PtNi2CuAl6 intermetallic (P3m1), (11-20) slab, thickness t = 6.1 Å by DFT-PBEsol (remark: doubtful) -> density of electronic states g(E) within roughly 0.2 eV on either side of the Fermi level 0.432 states/eV per atom
FeCoB2 (iron cobalt boride) (P21/m) by DFT-r2SCAN -> density of electronic states g(E) within roughly 0.2 eV on either side of the Fermi level 0.471 states/eV per atom, spin polarization near E_F -54.03 %, maximum site-projected spin moment 1.632 Bohr magnetons
InBAs2 (P3m1), (11-20) surface, 5.6 Å film by DFT-PBE -> density of electronic states g(E) within roughly 0.2 eV on either side of the Fermi level 0.336 states/eV per atom
MnFe2Co intermetallic (P4mm), (110) slab, thickness t = 7.9 Å by DFT-PBEsol -> density of electronic states g(E) within roughly 0.2 eV on either side of the Fermi level 1.204 states/eV per atom, spin polarization near E_F 12.31 %, maximum site-projected spin moment 2.818 Bohr magnetons
NbWO4 (niobium tungsten oxide) (P-421m), (100) slab, thickness t = 4.9 Å by DFT-PBE -> density of electronic states g(E) within roughly 0.2 eV on either side of the Fermi level 0.448 states/eV per atom
CuZn intermetallic (R-3m), (10-10) slab, thickness t = 5.3 Å by WC (remark: doubtful) -> density of electronic states g(E) within roughly 0.2 eV on either side of the Fermi level 0.339 states/eV per atom
NiH (nickel monohydride) (Fm-3m) by revPBE (remark: doubtful) -> density of electronic states g(E) within roughly 0.2 eV on either side of the Fermi level 0.454 states/eV per atom
MgAu, (110) film, about 9 Å thick, with Zn for the outermost Mg by DFT-PBEsol -> density of electronic states g(E) within roughly 0.2 eV on either side of the Fermi level 0.357 states/eV per atom